DFT results

r²SCAN+rVV10 with PBEsol's Born charges and ε∞ gives perovskite SrTiO3 with 2 Er for Ti and 1 O vacancy in 4 formula units (lowest arrangement found, stress-free, space group Pm, pseudocubic axes a ≤ b ≤ c, single domain at 0 K and fixed strain) (remark: this method missed its lab check; omits the quantum motion that keeps real SrTiO3 non-polar) a lowest principal static permittivity of 18.1, a middle principal static permittivity of 20.2 and a highest principal static permittivity of 27.2.

LDA gives perovskite BaTiO3 with 1 Al for Ti and 1 Ta for Ti in 8 formula units (lowest arrangement found, stress-free, space group Cm, pseudocubic axes a ≤ b ≤ c, single domain at 0 K and fixed strain) (remark: the same calculation in r2SCAN+rVV10 missed its lab check; the cell is polar, so this may be a frozen ferroelectric's response) a lowest principal static permittivity of 67.9, a middle principal static permittivity of 96.2 and a highest principal static permittivity of 103.

PBEsol predicts that RP-phase Ba2TiO4 ((001) film at 0% biaxial strain, space group Fmm2, the ideal Ruddlesden-Popper cell's axes a ≤ b, single domain at 0 K and fixed strain) (remark: the same calculation in r2SCAN+rVV10 missed its lab check; functionals disagree on whether it's polar; the cell is polar, so this may be a frozen ferroelectric's response) has a lowest principal static permittivity of 21.0, a middle principal static permittivity of 114 and a highest principal static permittivity of 189.

LDA predicts that the perovskite modification of SrTiO3 ((111) layer, -0.5% equibiaxial strain, P-1 monodomain, pc axes a ≤ b ≤ c, constant-strain conditions at 0 K) (remark: the same calculation in r2SCAN+rVV10 missed its lab check; functionals disagree over twofold along one direction; functionals disagree on whether it's polar; omits the quantum motion that keeps real SrTiO3 non-polar) has a lowest principal static permittivity of 312, a middle principal static permittivity of 436 and a highest principal static permittivity of 510.